Within r2SCAN, intermetallic VCo (No. 129) is found to have an average DOS within approximately ±0.2 eV of the Fermi level of 0.902 states/eV per atom, a ⟨vF⟩ of 2.575 10⁵ m/s, a spin polarization near EF of -18.28 % and a maximum local spin moment of 1.555 μB.
intermetallic SrMg2Cd2 (No. 139) was studied in PBEsol, where its average DOS within approximately ±0.2 eV of the Fermi level equals 0.576 states/eV per atom, its single-crystal elastic constant C11 equals 28.31 GPa, its single-crystal elastic constant C12 equals 43.16 GPa, its single-crystal elastic constant C13 equals 33.86 GPa, its single-crystal elastic constant C33 equals 55.71 GPa and its single-crystal elastic constant C44 equals 20.46 GPa.
EuCoGe3 (europium cobalt germanide) (No. 107) was studied in PBEsol (remark: doubtful: the average over energy may be far from the value at the Fermi level itself, and can even change the other way), where its average DOS within approximately ±0.2 eV of the Fermi level equals 0.995 states/eV per atom and its spin polarization near EF equals 65.66 %.
Within GAM, intermetallic Co3Rh5 (No. 123) is found to have an average DOS within approximately ±0.2 eV of the Fermi level of 1.217 states/eV per atom, a spin polarization near EF of -53.73 % and a maximum local spin moment of 2.155 μB.
Within r2SCAN, intermetallic HfPt7 (No. 139) is found to have an average DOS within approximately ±0.2 eV of the Fermi level of 0.849 states/eV per atom.
Within vdW-DF-cx, intermetallic La5Ag4Cd (No. 123) (+2% equibiaxial strain in (001), other strain components zero) is found to have an average DOS within approximately ±0.2 eV of the Fermi level of 1.167 states/eV per atom.
Within LDA, PtAuSe2 (platinum gold selenide) (No. 10) is found to have an average DOS within approximately ±0.2 eV of the Fermi level of 0.272 states/eV per atom.
intermetallic LuCoIr4 (No. 65) (at 10 gigapascals) was studied in PBEsol, where its average DOS within approximately ±0.2 eV of the Fermi level equals 1.283 states/eV per atom.
Within PBEsol, Zr2NiAs2 (zirconium nickel arsenide) (No. 194) is found to have an average DOS within approximately ±0.2 eV of the Fermi level of 0.187 states/eV per atom, a Hill shear modulus of 76.45 GPa, a Hill Young's modulus EH of 196.3 GPa, a single-crystal elastic constant C11 of 266.7 GPa, a single-crystal elastic constant C12 of 121.9 GPa and a single-crystal elastic constant C13 of 111.0 GPa.
HfZrGe2As2 (No. 99) was studied in r2SCAN, where its average DOS within approximately ±0.2 eV of the Fermi level equals 0.320 states/eV per atom.
intermetallic TaIrNi2 (No. 123) (at the lattice parameters of TaCoNi2) was studied in r²SCAN+rVV10, where its average DOS within approximately ±0.2 eV of the Fermi level equals 0.218 states/eV per atom, its ⟨vF⟩ equals 3.536 10⁵ m/s and its maximum local spin moment equals 0.000 μB.
Within rev-vdW-DF2, 1T-TaS2 is found to have an average DOS within approximately ±0.2 eV of the Fermi level of 0.493 states/eV per atom, a ⟨vF⟩ of 5.331 10⁵ m/s, a Hill shear modulus of 36.53 GPa, a Hill Young's modulus EH of 87.84 GPa, a single-crystal elastic constant C11 of 176.1 GPa and a single-crystal elastic constant C12 of 32.56 GPa.
Within r2SCAN, PtPd2NiGe4 (platinum palladium nickel germanide) (No. 6) is found to have an average DOS within approximately ±0.2 eV of the Fermi level of 0.284 states/eV per atom.
Y4Sb3S (No. 25) (at the lattice parameters of Y4Sb3Se) was studied in WC, where its average DOS within approximately ±0.2 eV of the Fermi level equals 0.367 states/eV per atom.
Within HSE06, intermetallic Ir2Co3PtAl2 (No. 47) is found to have an average DOS within approximately ±0.2 eV of the Fermi level of 0.253 states/eV per atom, a spin polarization near EF of -25.54 % and a maximum local spin moment of 2.148 μB.
Within PBEsol, cubic TaN (at 2.5 gigapascals) is found to have an average DOS within approximately ±0.2 eV of the Fermi level of 0.404 states/eV per atom and a ⟨vF⟩ of 10.02 10⁵ m/s.